[DFT (PBEsol)] tetragonal SmPtSi [I4_1md, #109], (100) surface plane, 4.2 Å film: surface energy = 1.3 J m⁻²
[r2SCAN+D3(BJ)] rhombohedral Nb2WTiC4 [R3m, #160], (11-20) surface plane, 7.7 Å film (remark: doubtful: it includes the strain energy of another functional's geometry): surface energy = 3.6 J m⁻²
[WC] tetragonal Ag2Al [P4/nmm, #129], (100) surface plane, 4.3 Å film (remark: doubtful: it includes the strain energy of another functional's geometry): surface energy = 1.1 J m⁻²
[SevenNet-0 (machine-learned potential)] tetragonal YTi2Co2 [I4/mmm, #139], (100) surface plane, 16.4 Å film: surface energy = 1.5 J m⁻²